| crystal | case | method | remark | result |
|---|---|---|---|---|
| gaseous ReO(NH2) | name: amidooxorhenium | ωB97M-V//ωB97X-D3(BJ) | not checked against measurements | vertical ionization potential 8.12 eV; adiabatic IP 8.08 eV; vertical first electron affinity 1.15 eV |
| gaseous SiH3(NCO) | name: (isocyanato)silane | CCSD(T)//ωB97X-D3(BJ) | not checked against measurements | vertical ionization potential 11.23 eV; adiabatic IP 10.89 eV |